First-principles data

[DFT-PBEsol] Nb7Au (P4/mmm): D(E) averaged from about 0.4 eV below to about 0.4 eV above E_F = 0.879 states/eV per atom
[vdW-DF-cx] Mo3ReS6Te2 (No. 1), iodine at the sulfur position (I_S) (site 6 of 6), substituted fraction x = 1/12: D(E) averaged from about 0.4 eV below to about 0.4 eV above E_F = 0.258 states/eV per atom
[DFT-r2SCAN] AgZnBi (No. 12): D(E) averaged from about 0.4 eV below to about 0.4 eV above E_F = 0.258 states/eV per atom
[DFT-HSE06] IrNiGe2 (Pmc21), neutral Ge vacancy (next to 2 Ge, 2 Ir and 4 Ni), 32-atom cell: D(E) averaged from about 0.4 eV below to about 0.4 eV above E_F = 0.296 states/eV per atom
[SCAN+rVV10] Sc10As3Se3 (P31m): D(E) averaged from about 0.4 eV below to about 0.4 eV above E_F = 0.662 states/eV per atom
[DFT-r2SCAN] La4Ni3O8 (I4/mmm), Fe substituting for Ni (site 1 of 2), 1 in 6: D(E) averaged from about 0.4 eV below to about 0.4 eV above E_F = 0.100 states/eV per atom, spin polarization near the Fermi level = 12.93 %, total magnetic moment per cell = 7.981 Bohr magnetons, maximum spin magnetic moment on a single atom = 3.335 Bohr magnetons
[DFT-PBEsol] MnFe2Al (No. 225), silver at the aluminum position (Ag_Al), substituted fraction x = 1/8 (remark: not the ground state): D(E) averaged from about 0.4 eV below to about 0.4 eV above E_F = 1.121 states/eV per atom, spin polarization near the Fermi level = 60.95 %, total magnetic moment per cell = 14.92 Bohr magnetons, maximum spin magnetic moment on a single atom = 2.220 Bohr magnetons
[DFT-PBEsol] TaW6Al (P4/mmm): D(E) averaged from about 0.4 eV below to about 0.4 eV above E_F = 0.696 states/eV per atom
[TM] Ni3Sn2Bi (No. 63): D(E) averaged from about 0.4 eV below to about 0.4 eV above E_F = 0.513 states/eV per atom
[rVV10] PdNb2Se3S3 (No. 8): D(E) averaged from about 0.4 eV below to about 0.4 eV above E_F = 0.209 states/eV per atom, energy relative to the composition-weighted average of PdNb2S6 and PdNb2Se6 in their C2/m forms = -3.694 meV/atom
[DFT-r2SCAN] TiHf8 (No. 191): D(E) averaged from about 0.4 eV below to about 0.4 eV above E_F = 0.886 states/eV per atom
[DFT-r2SCAN] Nb3W5 (Im-3m), neutral W-on-Nb antisite, 32-atom cell: D(E) averaged from about 0.4 eV below to about 0.4 eV above E_F = 0.471 states/eV per atom
[DFT-HSE06] LaPt4Ni (No. 162), iridium at the platinum position (Ir_Pt) (6-fold site), substituted fraction x = 1/24: D(E) averaged from about 0.4 eV below to about 0.4 eV above E_F = 0.532 states/eV per atom
[TM] NbMo3As6 (Cm), neutral Mo vacancy (next to 6 As, 3 Mo and 2 Nb), 30-atom cell: D(E) averaged from about 0.4 eV below to about 0.4 eV above E_F = 0.437 states/eV per atom
[rev-vdW-DF2] Ta2NbW3Al2 (No. 5): D(E) averaged from about 0.4 eV below to about 0.4 eV above E_F = 0.908 states/eV per atom
[DFT-PBEsol] Co2AlSi2 (No. 164), arsenic at the aluminum position (As_Al), substituted fraction x = 1/6: D(E) averaged from about 0.4 eV below to about 0.4 eV above E_F = 0.278 states/eV per atom
[BEEF-vdW] MgScZr2C (No. 123), silicon at the carbon position (Si_C), substituted fraction x = 1/6: D(E) averaged from about 0.4 eV below to about 0.4 eV above E_F = 0.781 states/eV per atom
[mBEEF] Mg6CuGa2 (No. 189), neutral magnesium vacancy (V_Mg) (12-fold site), 27-atom supercell: D(E) averaged from about 0.4 eV below to about 0.4 eV above E_F = 0.368 states/eV per atom
[HISS] Zr3Pd4Sb4 (No. 1), neutral antimony vacancy (V_Sb) (site 3 of 4), 33-atom supercell: D(E) averaged from about 0.4 eV below to about 0.4 eV above E_F = 0.243 states/eV per atom
[DFT-HSE06] D022 NbAl3 (I4/mmm), Bi substituting for Nb, 1 in 9: D(E) averaged from about 0.4 eV below to about 0.4 eV above E_F = 0.234 states/eV per atom
[HISS] NbRh (P4/mmm), Mo substituting for Rh, 1 in 16: D(E) averaged from about 0.4 eV below to about 0.4 eV above E_F = 0.586 states/eV per atom
[DFT-r2SCAN] MnPdP (No. 129): D(E) averaged from about 0.4 eV below to about 0.4 eV above E_F = 0.391 states/eV per atom, spin polarization near the Fermi level = -31.86 %, maximum spin magnetic moment on a single atom = 2.245 Bohr magnetons
[BEEF-vdW] Ca2PtGe2 (No. 12): D(E) averaged from about 0.4 eV below to about 0.4 eV above E_F = 0.428 states/eV per atom
[HISS+SOC] β-chromium heminitride (No. 162), titanium at the chromium position (Ti_Cr), substituted fraction x = 1/18: D(E) averaged from about 0.4 eV below to about 0.4 eV above E_F = 0.278 states/eV per atom
[DFT-r2SCAN] Hf2Mn3Ga (No. 194): D(E) averaged from about 0.4 eV below to about 0.4 eV above E_F = 0.826 states/eV per atom
[r2SCAN+SOC] Mo10Si5P (No. 5), neutral silicon-on-molybdenum antisite defect (Si_Mo) (6-fold site), 32-atom supercell: D(E) averaged from about 0.4 eV below to about 0.4 eV above E_F = 0.667 states/eV per atom
[HISS+SOC] BaPd2P4 (No. 139): D(E) averaged from about 0.4 eV below to about 0.4 eV above E_F = 0.178 states/eV per atom
[DFT-HSE06] TaW2MoSe8 (No. 187), neutral lithium in an interstitial position (Li_i), 36-atom supercell: D(E) averaged from about 0.4 eV below to about 0.4 eV above E_F = 0.288 states/eV per atom
[DFT-r2SCAN] Ti3CoS6 (R-3), neutral S vacancy, 30-atom cell: D(E) averaged from about 0.4 eV below to about 0.4 eV above E_F = 0.577 states/eV per atom
[OFR2] RuPt (No. 166), neutral platinum-on-ruthenium antisite defect (Pt_Ru), 32-atom supercell: D(E) averaged from about 0.4 eV below to about 0.4 eV above E_F = 1.306 states/eV per atom
[AM05] Ti3TaMo8 (No. 71), lead at the molybdenum position (Pb_Mo) (next to 9 Mo, 2 Ta and 3 Ti), substituted fraction x = 1/24: D(E) averaged from about 0.4 eV below to about 0.4 eV above E_F = 0.769 states/eV per atom
[r2SCAN+rVV10] Heusler NbRu2Al, zinc at the ruthenium position (Zn_Ru), substituted fraction x = 1/16: D(E) averaged from about 0.4 eV below to about 0.4 eV above E_F = 0.157 states/eV per atom